Calculated properties

Experimentally, MoS2 (P63/mmc) has a bulk modulus of 53.4 GPa. We ran r2SCAN+D4 on MoS2 (C2/m) and found that its bulk modulus B_0 is 51 GPa.
We ran r2SCAN+rVV10 on Hf2Pb2Ge11O30 (P-31m, no. 162) and found that its bulk modulus B_0 is 228 GPa.
When Mg6GeSe8 (Fm-3m) is calculated with r2SCAN+rVV10, the bulk modulus B_0 is 59 GPa.
We ran r²SCAN on Mg7CaSi8As16 (P1, no. 1) and found that its bulk modulus B_0 is 59 GPa.
In experiments on Nb (bcc, Im-3m), the bulk modulus is 170.3 GPa. We ran r²SCAN on Nb (P42/mnm) and found that its bulk modulus B_0 is 173 GPa.
We ran r2SCAN+rVV10 on Cs2AsTe3 (P2_1/c, no. 14) and found that its bulk modulus B_0 is 15 GPa.
When Nb2MoO6(SO4)2 (P-1) is calculated with r2SCAN+rVV10, the bulk modulus B_0 is 41 GPa.
We ran r2SCAN+U on Ti2GeO6 (C2/m, no. 12) and found that its bulk modulus B_0 is 200 GPa.